{"compound": "V_O with added S near the a-SiO₂/a-InGaZnO₄ interface (model 2)", "system": "depth in a-InGaZnO₄ = 2.3 Å, relative to interface 1", "method": "HISS", "remark": "one site in one model; shallow levels aren't counted; includes a wider rearrangement of the stack", "stable charge state at the VBM of amorphous InGaZnO₄ [e]": 2, "equilibrium defect charge in the n-type limit, E_F = E_C of amorphous InGaZnO₄ [e]": 0.00}